Task: estimate the LAK + Boltzmann transport with a constant relaxation time result for monoclinic Co2PdTa4Se12 (cobalt palladium tantalum selenide) (C2/m) (r2SCAN-optimized geometry with lattice parameters b < a < c) (remark: the same calculation in r2SCAN missed its lab check on Hall coefficients for a constant mean free path; without dispersion, so weakly bound layers or chains may lie too far apart; its Fermi surface is small, so slight doping could change this greatly; may not be converged; so anisotropic that a polycrystal's value can lie far from the mean; numerically unsure, as it hardly conducts in one direction).
Answer: ordinary weak-field Hall coefficient at 295 K (negative if electron-like) (averaged over directions) -232 ×10⁻¹⁰ m³/C